{"formula": "Cs₃SnPo₃", "sg": "C2/m", "xc": "r2SCAN+rVV10", "density [g/cm³]": 5.48, "energy above competing phases [meV/atom]": 9, "cohesive energy [eV/atom]": 2.79}
{"formula": "GdAg14Cd6GaSn6Te14Se14", "sg": "P1", "xc": "r2SCAN+rVV10", "density [g/cm³]": 5.98, "energy above competing phases [meV/atom]": 75, "cohesive energy [eV/atom]": 3.08}
{"formula": "MnIrGa₂", "sg": "I4/mmm", "xc": "r2SCAN", "density [g/cm³]": 11.41, "energy above competing phases [meV/atom]": 67, "cohesive energy [eV/atom]": 4.39, "states at Fermi level [per eV per atom]": 0.40}
{"formula": "Ni₃ZnGaAl", "sg": "Amm2", "xc": "r2SCAN", "density [g/cm³]": 7.97, "energy above competing phases [meV/atom]": 12, "cohesive energy [eV/atom]": 4.08, "states at Fermi level [per eV per atom]": 0.47}
{"formula": "Co₄NiPt", "sg": "C2", "xc": "r2SCAN", "density [g/cm³]": 11.72, "energy above competing phases [meV/atom]": 44, "cohesive energy [eV/atom]": 4.92, "states at Fermi level [per eV per atom]": 0.71}
{"formula": "Bi₂SeCl", "sg": "R3̄m", "xc": "r2SCAN+rVV10", "density [g/cm³]": 7.09, "energy above competing phases [meV/atom]": 36, "cohesive energy [eV/atom]": 2.86, "states at Fermi level [per eV per atom]": 0.06}
{"formula": "Ac2CdAs2P2", "sg": "P21", "xc": "r2SCAN", "density [g/cm³]": 6.82, "energy above competing phases [meV/atom]": 67, "cohesive energy [eV/atom]": 3.99}
{"formula": "Ca₄Al₂Sb₂Se₃", "sg": "C2/m", "xc": "r2SCAN", "density [g/cm³]": 3.86, "energy above competing phases [meV/atom]": 97, "cohesive energy [eV/atom]": 4.00}
{"formula": "Ta3VSb12O32", "sg": "P1", "xc": "r2SCAN", "density [g/cm³]": 6.75, "energy above competing phases [meV/atom]": 14, "cohesive energy [eV/atom]": 4.99}
{"formula": "Pt₂InGa", "sg": "P6̄m2", "xc": "r2SCAN", "density [g/cm³]": 12.79, "energy above competing phases [meV/atom]": 55, "cohesive energy [eV/atom]": 4.78, "states at Fermi level [per eV per atom]": 0.26}
{"formula": "KLa4In2N3", "sg": "P21/m", "xc": "r2SCAN", "density [g/cm³]": 5.76, "cohesive energy [eV/atom]": 4.59, "states at Fermi level [per eV per atom]": 0.297}
{"formula": "magnesium tantalate (MgTa₂O₆)", "sg": "P3̄1m", "xc": "r2SCAN", "density [g/cm³]": 7.63, "energy above competing phases [meV/atom]": 92, "cohesive energy [eV/atom]": 6.90}
{"formula": "Y₃Os₃Ga₈", "sg": "Pm3̄m", "xc": "r2SCAN", "density [g/cm³]": 8.84, "cohesive energy [eV/atom]": 4.72, "states at Fermi level [per eV per atom]": 0.297}
{"formula": "Co₃IrSi₂P₂", "sg": "P2₁", "xc": "r2SCAN", "density [g/cm³]": 8.37, "energy above competing phases [meV/atom]": 28, "cohesive energy [eV/atom]": 5.23, "states at Fermi level [per eV per atom]": 0.19}
{"formula": "NaCl-type tin selenide", "lab value": "SnSe (Pnma): density = 6.179 g/cm³", "xc": "r2SCAN+rVV10", "density [g/cm³]": 6.12, "states at Fermi level [per eV per atom]": 0.013}
{"formula": "Mo2ReIr3", "sg": "Pmma", "xc": "r2SCAN", "density [g/cm³]": 18.14, "energy above competing phases [meV/atom]": 0, "cohesive energy [eV/atom]": 7.00, "states at Fermi level [per eV per atom]": 0.52}
{"formula": "Mn₄Rh₃Te₄", "sg": "I4̄2m", "xc": "r2SCAN", "density [g/cm³]": 7.69, "energy above competing phases [meV/atom]": 64, "cohesive energy [eV/atom]": 3.92, "states at Fermi level [per eV per atom]": 0.38}
{"formula": "fcc nickel", "case": "nonmagnetic calculation", "lab value": "Ni (Fm-3m): cohesive energy = 4.44 eV per atom (extrapolated to 0 K); Ni (fcc, Fm-3m): density = 8.9 g/cm³ (298 K)", "xc": "r2SCAN", "density [g/cm³]": 9.38, "cohesive energy [eV/atom]": 4.53, "states at Fermi level [per eV per atom]": 3.422}
{"formula": "antiperovskite Sr₃SnO", "lab value": "density = 4.78 g/cm³ (perovskite type)", "xc": "r2SCAN+rVV10", "density [g/cm³]": 4.92, "energy above competing phases [meV/atom]": -65, "cohesive energy [eV/atom]": 4.17}
{"formula": "Mn₃Nb₈O₁₆", "sg": "Pmna", "xc": "r2SCAN", "density [g/cm³]": 5.93, "cohesive energy [eV/atom]": 6.43, "states at Fermi level [per eV per atom]": 0.088}
{"formula": "NbSeS", "sg": "P-3m1", "xc": "r2SCAN+rVV10", "density [g/cm³]": 5.38, "energy above competing phases [meV/atom]": 11, "cohesive energy [eV/atom]": 5.30, "states at Fermi level [per eV per atom]": 0.39}
{"formula": "zincblende lithium fluoride", "sg": "F4̄3m", "lab value": "LiF (Fm-3m): cohesive energy = 854.33 kJ/mol, or 4.4273 eV per atom (298.15 K, atomisation enthalpy at 298 K); LiF (cubic, Fm-3m): density = 2.635 g/cm³ (293 K)", "xc": "r2SCAN", "density [g/cm³]": 2.18, "energy above competing phases [meV/atom]": 44, "cohesive energy [eV/atom]": 4.36}
{"formula": "Zr₃Ti₂NiSb₃", "sg": "P6₃/mcm", "xc": "r2SCAN", "density [g/cm³]": 7.55, "cohesive energy [eV/atom]": 5.02, "states at Fermi level [per eV per atom]": 0.696}
{"formula": "InGaTe2", "sg": "Pbca", "xc": "r2SCAN", "density [g/cm³]": 5.26, "energy above competing phases [meV/atom]": 11, "cohesive energy [eV/atom]": 2.90}